Computed values

crystal  space group  case  method  remark  result
Co2Pt2Ni3  R3m  (11-20) surface, 3.9 Å film  r²SCAN  -  surface formation energy 2.2 J m⁻²
trigonal Co5Ni3Ru2  P3m1, no. 156  substitutional iron on the cobalt site (next to 9 Co and 3 Ru), x_Fe = 6.67%  GGA-PBEsol  -  a-axis length 2.536 Å; length of lattice vector c 19.99 Å; average bond length at the dopant site (12 nearest neighbors) 2.506 Å; per-atom volume change ΔV/V0 0.129 %
Na2PdCrF7  Imma  -  GGA-PBEsol  -  heat of formation -2.3 eV per atom
monoclinic Cd2Ga6Hf3Hg  C2/m, no. 12  -  MACE-MPA-0 (machine-learned potential)  -  bulk elastic modulus 97 GPa
tetragonal AgHfZr  I4mm, no. 107  -  HSE  -  electronic density of states near the Fermi level (within about 0.4 eV) 0.373 states/eV per atom
tetragonal Ag4AlLa5  P4/mmm, no. 123  (110) facet, 10.6 Å slab  r2SCAN+SOC  -  electronic density of states near the Fermi level (within about 0.2 eV) 0.941 states/eV per atom
monoclinic CGeSi  Cm, no. 8  -  BEEF-vdW  -  electronic density of states near the Fermi level (within about 0.2 eV) 0.100 states/eV per atom
tetragonal Pb7S8Sn  P4/mmm, no. 123  neutral sulfur-on-lead antisite defect (site 4 of 4), 32-atom host supercell  BEEF-vdW  doubtful: the moment doesn't fit the electron count, so bands are partly filled on this k-mesh  theoretical occupied-unoccupied gap 0.000 eV
NbMo4  I4/m  Ta substituting for Nb, 1 in 5  r²SCAN  -  substitution energy -0.2 eV
tetragonal AsPt5Zn  P4/mmm, no. 123  -  optB88-vdW  -  electronic density of states near the Fermi level (within about 0.4 eV) 0.473 states/eV per atom
tetragonal Al2BaMg6  P4/mmm, no. 123  substitutional gold on the magnesium site (14-fold site), x_Au = 8.33%  DFT-LDA  -  electronic density of states near the Fermi level (within about 0.4 eV) 0.456 states/eV per atom
monoclinic Ge3Si5Ta2Ti2  C2, no. 5  neutral silicon monovacancy (next to 1 Ge, 4 Si, 3 Ta and 2 Ti), 24-atom supercell, elemental reference states  GGA-PBEsol  -  ΔEf 2.4 eV
hexagonal C2Mn3Zn  P6_3/mmc, no. 194  substitutional nickel on the manganese site (3-fold site), sublattice concentration 1/24  HSE  doubtful: it includes the strain energy of another functional's geometry  substitution energy 0.2 eV
Y2Si2O7  P21/m  Cd substituting for Y, 1 in 8  GGA-PBEsol  -  substitution energy 8.9 eV
hexagonal HfN4Nb2Zr  P-6m2, no. 187  substitutional carbon on the nitrogen site (next to 3 Nb and 3 Zr), sublattice concentration 1/16  PET-MAD-S 1.6 (machine-learned potential)  -  substitution energy 1.6 eV
tetragonal BClN2Zr  I-4m2, no. 119  (100) facet, 3.9 Å slab  DFT-LDA  -  theoretical band-gap energy 2.6 eV